Computed values

| Formula | Case | Theory | Remark | Electron affinity from the bulk CBM, averaged over both surfaces [eV] |
|---|---|---|---|---|
| a free-standing (001) film of 6 cation layers cut from tetragonal (P42/nmc) HfO2 | indexed on a 3.6 × 3.6 × 5.2 Å cell, with 2 HCl taken up on each face per 25 Å² cell | one-shot HSE06 on r²SCAN+rVV10 orbitals and geometries | not checked against measurements; sensitive to the arrangement of H; the k-mesh can miss a band edge | 3.56 |
| freestanding anatase-phase (I41/amd) TiO2 nanosheet with (101) faces and 4 cation layers | 2×1 supercell, 2 HCl adsorbed on each surface per 39 Å² cell | r²SCAN+rVV10 | not checked against measurements; sensitive to the arrangement of H; the k-mesh can miss a band edge | 5.91 |
| vacuum-separated ZrO2 (011) slab containing 8 cation layers and constructed from the monoclinic structure (space group P21/c) | each surface carrying 4 added H2O per 38 Å² | r²SCAN+rVV10 | not checked against measurements; some molecules are loosely bound and turn easily; sensitive to the arrangement of H; the k-mesh can miss a band edge | 1.19 |
| vacuum-separated Hf0.5Zr0.5O2 (100) slab containing 6 cation layers and constructed from the monoclinic structure (space group P21/c) | alternating Hf and Zr planes, 2 HF adsorbed per 27 Å² cell on each surface | r²SCAN+rVV10 | not checked against measurements; sensitive to the arrangement of H; the k-mesh can miss a band edge | 3.67 |
| cubic MgO (100) slab model (rock salt, Fm-3m, 9 cation layers, no substrate) | zero adsorbate coverage | one-shot HSE06 on r²SCAN+rVV10 orbitals and geometries | not checked against measurements; the k-mesh can miss a band edge | -0.35 |